First-principles data

1. amorphous 4:1:1 indium-gallium-zinc oxide, Ga atom (bonded to 4 O; 3.10 Å from the defect) at interstitial H (charge -1; as a hydroxyl; nearest metals Zn at 2.4 Å, In at 2.7 Å, In at 3.1 Å, Ga at 3.1 Å and Ga at 3.2 Å): r²SCAN (remark: such values missed their lab check; a learned potential made the glass; it may ionize in a larger cell; metals trap two of the electrons, and in HSE06 such forms are almost never as stable as charge +1; includes a lasting rearrangement of the glass) ⁷¹Ga quadrupolar coupling constant C_Q 19.9 MHz, quadrupolar asymmetry parameter ηQ 0.86
2. amorphous indium-zinc oxide (1:2 In:Zn), H atom (of a hydroxyl; nearest O at 0.970 and 2.24 Å; its O has In at 2.17 Å (which has 5 O), In at 2.33 Å (6 O), In at 2.34 Å (5 O)) at interstitial H (charge +1; as a hydroxyl; nearest metals In at 2.5 Å, In at 2.5 Å, In at 2.6 Å, In at 2.7 Å and In at 3.5 Å): HSE06 on r²SCAN geometries (remark: such values missed their lab check, which had only other elements; a learned potential made the glass; includes a lasting rearrangement of the glass) ²H quadrupole coupling constant C_Q 0.289 MHz, quadrupolar asymmetry parameter ηQ 0.01
3. α-quartz SiO2(10-10) with 7.6 vicinal silanols per nm², etch step (*O)SiF3 + HF(g) + HF(g) → *OH + HF(g) + SiF4(g) (HF breaking the last Si-O back bond, with a second HF as the proton's relay; once the site has reacted with 2 HF), 1.31 nm² cell: r²SCAN+rVV10 slab HOMO energy vs. vacuum before the reaction step -8.33 eV, position of the slab's lowest empty level prior to reaction, with the vacuum level set to zero -2.16 eV, slab HOMO energy vs. vacuum after reaction, with any gas-phase product removed -8.51 eV, lowest unoccupied orbital energy ε_LUMO of the slab relative to E_vac (post-step, any volatile product removed) -2.15 eV
4. amorphous 1:3:6 indium-gallium-zinc oxide, Zn atom (with a share of the trapped electrons; neighbours O at 2.01, 2.16 and 2.20 Å; nearest metal Zn at 2.39 Å; 2.74 Å from the defect) at interstitial H (charge -1; as a hydroxyl; nearest metals Zn at 2.3 Å, Zn at 2.5 Å, Ga at 2.6 Å, Ga at 2.6 Å and Zn at 2.7 Å): r²SCAN ΔSCF (remark: not checked against measurements; a learned potential made the glass; it may ionize in a larger cell; metals trap two of the electrons, and in HSE06 such forms are almost never as stable as charge +1; without the cell's charged background, about 0.2 eV higher per unit of positive charge) Zn 2p chemical shift in binding energy, referenced to the average of all Zn sites in the defect-free film -0.14 eV
5. interstitial B in amorphous Cu50Zr50, starting positions at the largest voids, after relaxation, mean over sites: r²SCAN (remark: a learned potential made the glass) Bader charge of B at the transition state of the easiest hop -1.41 e, volume enclosed by the zero-flux surfaces around B at the lowest-barrier hop's saddle point 13.9 Å^3, local magnetic moment of B at the transition state of the lowest-barrier jump 0 μ_B, distance from B to its nearest atom at the easiest hop's saddle 2.06 Å
6. the reaction Ni(EtCp)2* + H* → Ni(EtCp)* + EtCpH* on Al-terminated Ni2Al3(10-11), EtCpH: 1-ethylcyclopentadiene: harmonic transition-state theory on RPBE//rev-vdW-DF2 (remark: the path may rise further; only an estimate, as no saddle converged) log10(kf/s⁻¹) at 200 °C, per site at unit coverages 0.5, log10(kf/s⁻¹) at 300 °C, per site at unit coverages 2.6, log10(kf/s⁻¹) at 400 °C, per site at unit coverages 4.1, base-10 logarithm of the per-site reverse rate constant in s⁻¹ at 300 °C and unit coverages -18.0
7. clean Co(0001) surface, surface Co atom (bonded to 9 Co, and to C of the adsorbate; level with the adsorbate-free surface's top heavy atom; one of 8 alike) beside the adsorbed product of the step AlMe* → Al* + Me* (earlier: AlMe3 monomer dissociates at its bond to Me, then the fragment gives Me to the face), surface coverage 1.19 nm⁻²: RPBE ΔSCF on r²SCAN+rVV10 geometries (remark: its lab check passed, but had no case like this; the product may have lower forms; about the mean of a spin-split line) Co 2p3/2 chemical shift referenced to the substrate's own Co 2p3/2 line -0.14 eV
8. AlMe2Cp(a) → AlMeCp(a) + CH3(a) over Al/Rh-terminated RhAl (110): RPBE//rev-vdW-DF2 (remark: an adsorbate's ring lies on the surface, and has nearly left its metal) forward barrier Ea,fwd, referenced to the adsorbed reactant 0.18 eV
9. HfO2 (Pca21), C on O's site next to interstitial H, charge 0, spin 1/2, on the O site with 3 Hf at a mean 2.10 Å, about C1 symmetry, nucleus: Hf with 6 O at 2.04 to 2.22 Å, 1 C at 2.29 Å and 1 H at 2.47 Å, 2.29 Å from the atom with the most spin: PBEsol on HSE06 geometries (remark: this charge is never the stable one; the electron may be partly the host's own; the isotropic part lacks core polarization) isotropic component of the ¹⁷⁷Hf hyperfine tensor 97.3 MHz, ¹⁷⁷Hf anisotropic hyperfine parameter b (A∥ = a + 2b) 14.2 MHz
10. 4H-SiC(0001), with one OH on each top Si atom, band of the Si-O stretch of OH bonded to Mo and Si (2 modes per cell) at the reacting site after the step O-H* + MoO2Cl2 → O-MoO2Cl* + HCl, 1.0 nm² cell: rev-vdW-DF2 (remark: an idealized termination; the product may have lower forms) harmonic band position averaged over modes with intensities as weights 764 1/cm
11. Sr and Hf co-doped wurtzite GaN (8.33% and 8.33% of cation sites, respectively), no applied stress, one quasirandom Ga40Sr4Hf4N48 supercell, lowest-energy route found for polarity inversion of 48 f.u., path unconstrained: HSE06 on r²SCAN+rVV10 geometries theoretical bandgap (at the transition state) 2.23 eV
12. zinc-blende GaP (F-43m), interstitial Mn, in the lowest form on its migration path: HSE (remark: not checked against measurements) one third of the trace of the isotropic elastic dipole tensor, Tr(P)/3, in the +2 charge state with the Fermi energy at the valence-band edge (positive if the defect expands the lattice) 9.5 eV